First-principles data

formula & symmetry & system & method & energy relative to the unstrained cell [meV/atom] & mean in-plane stress, positive in tension [GPa] \\
\hline
SnSi2Ge3 & I-4m2 & +3% biaxial strain in the (001) plane & PET-OMAD-S (machine-learned potential) & 12.00 & 2.709 \\